Computed values

r²SCAN+rVV10 run on Sr4AuBi2Sb2 (C2/m) finished: elastic constant (C11) = 45.9 GPa, elastic constant (C12) = 22.0 GPa, elastic constant (C13) = 24.7 GPa, elastic constant (C22) = 73.1 GPa, elastic constant (C23) = 20.9 GPa, elastic constant (C33) = 64.1 GPa
DFT-r2SCAN run on ScNi4Ag (F-43m) finished: interband ε2 (3 eV) = 10, interband ε2 (5 eV) = 7.9
DFT-r2SCAN run on RbNa2Cu3As2 (R-3m) finished: bulk modulus = 29 GPa
DFT-r2SCAN run on CaInGaO4 (Cmcm) finished: mean Bader charge (Ca) = 1.61 e, mean Bader charge (In) = 1.85 e, mean Bader charge (Ga) = 1.88 e, mean Bader charge (O) = -1.33 e
DFT-r2SCAN run on NbAsO4 (Pna2_1) finished: mean Bader charge (Nb) = 2.88 e, mean Bader charge (As) = 1.88 e, mean Bader charge (O) = -1.19 e
r²SCAN+rVV10 run on AgAsS2 (P2_1/c) finished: formation energy = -0.10 eV/atom
DFT-r2SCAN run on Na3B6O10Br (Pnma) finished: field gradient Vzz (Br) = -6.93 ×10²¹ V/m², field gradient's asymmetry (Br) = 0.28, quadrupole coupling size (Br) = 51.7 MHz, highest NQR line (Br) = 26.2 MHz
DFT-r2SCAN run on Rh3Pd2B2 (C2/m) finished: bulk modulus = 217 GPa